rev-vdW-DF2 gives BiSbSeTe$_{2}$ in Cm, no. 8 (remark: doubtful: the gap is so narrow that the bands may be inverted) an electron effective mass m* of 0.13 m_0.

GAM gives a free-standing 2D crystal of CdHgTe$_{2}$ in P2$_{1}$/c, no. 14 (3 layers) an electron effective mass m* of 0.15 m_0.

HSE predicts that CsRbK$_{2}$Sr$_{4}$Bi$_{4}$ in I4mm, no. 107 has an electron effective mass m* of 0.17 m_0.

r²SCAN gives Zn$_{5}$CdS$_{2}$SeTe$_{3}$ in Cm, no. 8 an electron effective mass m* of 0.14 m_0.

r²SCAN predicts that PbGeSn2Se3Te in Amm2 has an electron effective mass m* of 0.25 m_0.

GGA-PBEsol gives AgSbS$_{2}$ in Pnma, no. 62 (remark: doubtful) an electron effective mass m* of 0.33 m_0.

GGA-PBEsol gives Pb2CdSe3 in P-3m1 an electron effective mass m* of 0.22 m_0.

TASK gives ZrO2 in Pbcn an electron effective mass m* of 1.60 m_0.

GGA-PBEsol gives Sc$_{3}$NO$_{3}$ in P2$_{1}$/m, no. 11 (remark: doubtful) an electron effective mass m* of 0.42 m_0.

GGA-PBEsol gives SrCa$_{3}$Ge$_{2}$ in Pmc2$_{1}$, no. 26 an electron effective mass m* of 0.19 m_0.

GGA-PBEsol gives Zn$_{2}$AlInN$_{2}$O$_{2}$ in Pc, no. 7 an electron effective mass m* of 0.16 m_0.

GGA-PBEsol predicts that Cs$_{2}$TlAs in Amm2, no. 38 has an electron effective mass m* of 0.53 m_0.

GGA-PBEsol gives BeCd$_{4}$Se$_{4}$S in I$\bar{4}$, no. 82 an electron effective mass m* of 0.10 m_0.

GGA-PBEsol predicts that YScTa$_{2}$O$_{8}$ in P2, no. 3 (remark: doubtful) has an electron effective mass m* of 1.75 m_0.

DFT-LDA gives CsBr$_{2}$F in P4/mmm, no. 123 an electron effective mass m* of 0.38 m_0.

r²SCAN predicts that Cd$_{4}$ZnSe$_{4}$Te in C2, no. 5 has an electron effective mass m* of 0.09 m_0.

GGA-PBEsol gives Cd$_{2}$SnSe$_{4}$ in Fmm2, no. 42 an electron effective mass m* of 0.12 m_0.

r²SCAN gives La$_{2}$YIn$_{3}$Se$_{4}$S$_{2}$ in P$\bar{1}$, no. 2 an electron effective mass m* of 1.14 m_0.

r²SCAN predicts that Tl$_{2}$TiCl$_{2}$Br$_{4}$ in C2/m, no. 12 has an electron effective mass m* of 1.82 m_0.

mTASK gives a free-standing 2D crystal of Ca$_{2}$In$_{2}$S$_{5}$ in P$\bar{3}$m1, no. 164 (1 layer) an electron effective mass m* of 0.28 m_0.

HISS+SOC gives PbGe2F6 in C2/m an electron effective mass m* of 1.00 m_0.

GGA-PBEsol gives Ba$_{3}$SrNi$_{2}$H$_{8}$ in Amm2, no. 38 an electron effective mass m* of 0.62 m_0.

GGA-PBEsol gives Pb3TeSeBr2 in P-1 an electron effective mass m* of 0.25 m_0.

r²SCAN predicts that BaSrCa$_{4}$P$_{2}$Sb$_{2}$ in I4mm, no. 107 has an electron effective mass m* of 0.51 m_0.